| Formula | Space group | Theory | Elastic Debye temperature θ_D [K] |
|---|---|---|---|
| tetragonal Rb2SeI4 | I4/mmm | DFT-HSE06 | 95.16 |